Calculated properties

We ran r2SCAN with independent particles and HSE06's gap on SnF3 (R-3) and found that its electronic permittivity by independent particles is 2.60, its Abbe number is 24.1, its spread of the onset of absorption between polarisations is 0.14 eV and its absorption coefficient at 589 nm is 0.00 per μm.

We ran a learned potential, quasi-harmonic to first order, on a structure that the potential relaxed and DFT didn't on Y2WOs3Al8 (Cmcm) and found that its thermal expansion along c at 300 K by a learned potential is 4.7 10⁻⁶/K.

When LiNb3In2 (P4/mmm) is calculated with DFT (r2SCAN), the energy of formation is -0.15 eV per atom.

When Fr2SnBi2 (C2/m) is calculated with hybrid DFT (HSE06), the computed band gap is 0.00 eV.

When ZrSiSe (P4/nmm) is calculated with DFT (r2SCAN), the density is 5.80 g/cm³, the energy above competing phases is -87 meV/atom, the cohesive energy is 5.50 eV/atom and the states at Fermi level is 0.08 per eV per atom. Experiment gives it a density of 5.98 g/cm³ (tetragonal, X-ray density).

When NbRe2 (P-3m1) is calculated with DFT (r2SCAN), the volume is 15.7 Å³ per atom.

We ran DFT (r2SCAN) on Ta2O4ICl (Amm2) and found that its density is 6.77 g/cm³, its energy above competing phases is 10 meV/atom and its cohesive energy is 6.22 eV/atom.

When ThMg2Ge2 (P-3m1) is calculated with r2SCAN+rVV10, the density is 5.92 g/cm³, the energy above competing phases is -20 meV/atom and the cohesive energy is 4.21 eV/atom.

We ran hybrid DFT (HSE06) on Li2ZnGe (F-43m) and found that its energy of formation is -0.36 eV per atom.

When AuGa2 (Fm-3m) is calculated with r2SCAN, for the best-conducting or the mean polarisation, the energy of the lowest plasmon for the best-conducting or the mean polarisation is 14.69 eV.

We ran hybrid DFT (HSE06) on Li2PdBr6 (P-31m) and found that its computed least direct gap is 2.14 eV.

When InTeBr (P21/c) is calculated with r2SCAN+rVV10, the lowest optical vibration at Γ is 29 cm⁻¹, the highest vibration at Γ, with the longitudinal shift is 224 cm⁻¹ and the least principal static permittivity is 5.77.

When defect chalcopyrite ZnGa2Te4 (temperature: 300, bands: hse06, carriers: electrons, doping: 19) is calculated with r2SCAN's bands fitted to HSE06's (with spin-orbit coupling), the band gap of the bands used, in HSE06 with spin-orbit coupling is 1.52 eV.

When K2Nb2Si3O12 (P213) is calculated with PBEsol, of the electrons alone, at long wavelengths, the refractive index is 1.913 and the birefringence is 0.000.

We ran DFT (r2SCAN) on LiTlSe2 (I-4m2) and found that its electronic permittivity is 8.41.

When Th2COCl2 (P-4m2) is calculated with r2SCAN+rVV10, the net moment is 0.00 μB per atom.

When Mg2CoMo2O5 (C2/m) is calculated with r2SCAN+U, the energy of formation is -1.75 eV per atom.

We ran DFT (r2SCAN) on MgCdSn2P4 (Pc) and found that its density is 4.09 g/cm³, its energy above competing phases is 3 meV/atom and its cohesive energy is 3.15 eV/atom.

When BaAg2GeS4 (I-42m) is calculated with r2SCAN+rVV10, the net moment is 0.00 μB per atom.

We ran DFT (PBE) on Mg2Pd (Pnma) (wavelength: 633, thickness: 10) and found that its least plasma energy over polarisations is 5.81 eV, its reflectance at 633 nm is 82 %, its plasmonic quality −ε1/ε2 at 633 nm is 2.17, its lightness L* is 89, its redness a* is 2 and its yellowness b* is 14.

We ran DFT (r2SCAN) on beta-MoGe2 (I4/mmm) and found that its density is 8.88 g/cm³, its energy above competing phases is 47 meV/atom, its cohesive energy is 4.56 eV/atom and its states at Fermi level is 0.12 per eV per atom. Experimentally, MoGe2 (I4/mmm) has a density of 8.91 g/cm³ (β, MoSi2 type, calculated from X-ray cell).

We ran DFT (r2SCAN) on Cs2Lu3Zn5Ge5 (P3m1) and found that its density is 6.87 g/cm³, its energy above competing phases is 40 meV/atom, its cohesive energy is 3.19 eV/atom and its states at Fermi level is 0.28 per eV per atom.

When LiCa2Ta3O10 (I-4m2) is calculated with a calculation of effective masses (r2SCAN on HSE06's structure, without spin-orbit coupling), the mean hole mass is 3.55 mₑ, the density-of-states mass of the electrons is 0.94 mₑ, the electron mass in the lightest direction is 0.30 mₑ, the electrons' distance to the next band at their edge is 0.21 eV, the density-of-states mass of the holes is 7.40 mₑ and the hole mass in the lightest direction is 2.40 mₑ.

We ran DFT (r2SCAN) on Fe3AuN (Pm-3m) and found that its root-mean-square Fermi velocity is 3.18 10⁵ m/s and its excess of the majority spin's squared plasma frequency over the minority's is 2.1 eV².

We ran DFT (r2SCAN) on Pt5CdSb (P4/mmm) and found that its energy of formation is -0.31 eV per atom.

We ran r2SCAN+rVV10 on LiSc4Se5 (R-3m) and found that its least plasma energy over polarisations is 1.01 eV, its share of sunlight that a flat surface absorbs is 53 %, its plasmonic quality −ε1/ε2 at 633 nm is 0.00, its reflectance at 633 nm is 12 %, its transmittance of daylight through a film 200 nm thick is 11 % and its contrast of the reflectance between polarisations at 633 nm is 1 points.

When hexagonal YInO3 (P63cm) is calculated with DFT (r2SCAN), the change of the mean refractive index with pressure is -1.31 10⁻³ per GPa, the largest stress-optic coefficient is 3.52 per TPa, the largest acousto-optic figure of merit for longitudinal sound is 0.63 10⁻¹⁵ s³/kg and the largest Brillouin figure n⁷p²/ρv is 10.1 10⁻⁹ m² s/kg.

We ran DFT (r2SCAN) on Li4MgInSn4 (P4/mmm) and found that its net moment is 0.00 μB per atom.

When CrTe2I (Cmcm) is calculated with r2SCAN+rVV10, the hole mass in the heaviest direction is 1.13 mₑ, the holes' distance to the next band at their edge is 0.34 eV, the electrons' least distance to the next band, among the states near their edge is 0.92 eV and the holes' least distance to the next band, among the states near their edge is 0.24 eV.

We ran r2SCAN+rVV10 on Rb2Ni3Se4 (Fmmm) and found that its static permittivity is 9.4.

When SrIn2 (P63/mmc) is calculated with DFT (PBEsol), the phonon-limited resistivity at 300 K along the best direction is 25.35 μΩ cm, the ratio of the highest to the lowest resistivity by direction is 2.54, the phonon-limited resistivity at 77 K by Ziman's formula is 6.47 μΩ cm, the rise of the phonon-limited resistivity with temperature at 300 K is 0.35 % per K, the Drude lifetime of the electrons at 300 K is 32.6 fs and the plasma energy in PBEsol is 2.17 eV.

When Hf2InC MAX phase is calculated with DFT (PBEsol), the volume is 17.2 Å³ per atom.